First-principles data

| Compound | Symmetry | Case | Method | Result |
|---|---|---|---|---|
| PtNi3Al4 | #139 | Al_Pt^0, simulation box of 32 atoms | r2SCAN+SOC | electronic density of states near the Fermi level (within about 0.4 eV) 0.373 states/eV per atom |
| B27-TiB | - | Pb_Ti, 12.5% Pb-doped | r2SCAN meta-GGA | electronic density of states near the Fermi level (within about 0.4 eV) 0.458 states/eV per atom |
| Sc3Al5Ir4Co2Ni2 | #6 | - | r2SCAN meta-GGA | electronic density of states near the Fermi level (within about 0.4 eV) 0.293 states/eV per atom; spin polarization P close to the Fermi level 38.99 %; highest spin magnetic moment among all atomic sites 1.310 μ_B |
| ZrCuGe | #129 | Pt_Cu, on 1 of 8 sublattice sites | DFT-LDA | electronic density of states near the Fermi level (within about 0.4 eV) 0.408 states/eV per atom |